We ran DFT (PBEsol) on Ga$_{2}$AlAs$_{3}$ (Imm2, orthorhombic) (+0.8% biaxial strain in the (001) plane) and found that its wavenumber of the lowest-lying optical phonon at the Brillouin zone centre (negative if imaginary) is 75.02 cm^-1.
When AlCo$_{6}$InN$_{2}$ (P4/mmm, tetragonal) is calculated with PET-OMat-S (machine-learned potential), the wavenumber of the lowest-lying optical phonon at the Brillouin zone centre (negative if imaginary) is 62.07 cm^-1.
We ran DFT (PBEsol) on GaBN$_{2}$ (R3m, rhombohedral) and found that its wavenumber of the lowest-lying optical phonon at the Brillouin zone centre (negative if imaginary) is 260.2 cm^-1, its average high-frequency dielectric constant is 5.444, its zero-frequency electronic refractive index (directional average) is 2.333 and its linear birefringence (e-ray index minus o-ray index) is 0.052.
We ran SevenNet-0 (machine-learned potential) on Cu3Au-type TaIr$_{3}$ and found that its wavenumber of the lowest-lying optical phonon at the Brillouin zone centre (negative if imaginary) is 67.20 cm^-1.